Computed values

## SrMg$_3$SiN$_4$ [I4$_1$/a, tetragonal], neutral nitrogen vacancy, N-rich
DFT (r2SCAN) results
formation energy: 4.4 eV

## scheelite strontium tungstate, neutral oxygen vacancy, O-rich
DFT (r2SCAN) results
formation energy: 5.7 eV

## KAg2SbS4 [I-42m], neutral S vacancy, S-rich
DFT (r2SCAN) results
formation energy: 0.5 eV

## Sc$_2$GaGe [Amm2, orthorhombic], neutral gallium vacancy, Ga-rich
DFT (r2SCAN) results
formation energy: 2.2 eV

## TiGeO4 [Cmmm], neutral O vacancy, O-rich
DFT (r2SCAN) results
formation energy: 4.5 eV

## Cd$_2$SiTe$_4$ [I-4, tetragonal], neutral tellurium vacancy, Te-rich
DFT (r2SCAN) results
formation energy: 2.2 eV

## NaSbTe$_2$ [R-3m, rhombohedral], neutral tellurium vacancy, Te-rich
r2SCAN+rVV10 results
formation energy: 2.0 eV

## Gd5Pd2Sb [I4/mcm], neutral Pd vacancy, Pd-rich
DFT (r2SCAN) results
formation energy: 2.4 eV

## Al$_2$Si$_4$O$_{10}$(O$_2$) [P-1, triclinic], neutral aluminum vacancy, Al-rich
r2SCAN+rVV10 results
formation energy: 11.3 eV

## La6Ge2SbTe3 [C2/m], neutral Te vacancy, Te-rich
r2SCAN+rVV10 results
formation energy: 4.7 eV

## Ac$_5$Rh$_2$O$_{12}$ [C2/m, monoclinic], neutral oxygen vacancy, O-rich
DFT (r2SCAN) results
formation energy: 2.5 eV

## CuCd$_2$InSe$_4$ [I-42m, tetragonal], neutral cadmium vacancy, Cd-rich
DFT (r2SCAN) results
formation energy: 2.2 eV